DFT results

Formula	Case	Functional	Remark	Highest normal stress reached in ideal tensile deformation [GPa]
Al substituting for Cu at the Σ5 (210)[001] symmetric tilt grain boundary in fcc Cu	one Al atom per 0.14 nm² of boundary, pulled along its normal at 0 K with the lateral lattice held, 30-site bicrystal 3.6 Å across at its narrowest with boundaries 12 Å apart	RPBE	not checked against measurements; usually a few % past an instability	14.9